* orthorhombic BaCaMgSb2 (Cmc21): r2SCAN+rVV10 and r2SCAN largest longitudinal e 0.28 C/m², largest longitudinal d 6.9 pC/N, largest shear d 12.8 pC/N, size of hydrostatic d 0.3 pC/N, largest longitudinal g 44.6 mV m/N, largest thickness coupling k2 0.9 %
* Ba4As2S (I-42d): r2SCAN+rVV10 and r2SCAN largest longitudinal e 0.11 C/m², largest longitudinal d 3.3 pC/N, largest shear d 15.7 pC/N, size of hydrostatic d 0.0 pC/N, largest longitudinal g 16.4 mV m/N, largest thickness coupling k2 0.1 %
* orthorhombic Na2S6Sn2Zn (Fdd2): r2SCAN+rVV10 and r2SCAN largest longitudinal e 0.43 C/m², largest longitudinal d 22.6 pC/N, size of hydrostatic d 3.6 pC/N, largest longitudinal g 252 mV m/N, largest thickness coupling k2 5.8 %, largest clamped film e31f 0.52 C/m²
* orthorhombic C4H4Li2O6 (C2221): r2SCAN+rVV10 and r2SCAN largest longitudinal e 0.00 C/m², largest longitudinal d 1.1 pC/N, largest shear d 10.7 pC/N, size of hydrostatic d 0.0 pC/N, largest longitudinal g 30.9 mV m/N, largest thickness coupling k2 0.0 %
* rhombohedral BeS2Zn (R3m): DFT-r2SCAN largest longitudinal e 0.11 C/m², largest longitudinal d 1.0 pC/N, largest shear d 2.0 pC/N, size of hydrostatic d 0.1 pC/N, largest longitudinal g 14.0 mV m/N, largest thickness coupling k2 0.1 %
* tetragonal Br4OW (I4): r2SCAN+rVV10 and r2SCAN largest longitudinal e 2.06 C/m², largest longitudinal d 28.3 pC/N, largest shear d 26.8 pC/N, size of hydrostatic d 12.9 pC/N, largest longitudinal g 217 mV m/N, largest thickness coupling k2 43.0 %
* tetragonal HgMgSe2 (I-42d): r2SCAN+rVV10 and r2SCAN largest longitudinal e 0.33 C/m², largest longitudinal d 7.6 pC/N, largest shear d 13.3 pC/N, size of hydrostatic d 0.0 pC/N, largest longitudinal g 65.4 mV m/N, largest thickness coupling k2 1.2 %
* orthorhombic Li3P7 (P212121): DFT-r2SCAN largest longitudinal e 0.14 C/m², largest longitudinal d 5.0 pC/N, largest shear d 10.2 pC/N, size of hydrostatic d 0.0 pC/N, largest longitudinal g 56.2 mV m/N, largest thickness coupling k2 0.5 %